In the lab, ICl3 (P-1) shows a density of 3.202 g/cm³. When iodine trichloride (ICl₃) [P-1, no. 2] is calculated with r²SCAN+D4, the density is 3.15 g/cm³ and the energy above competing phases is -76 meV/atom.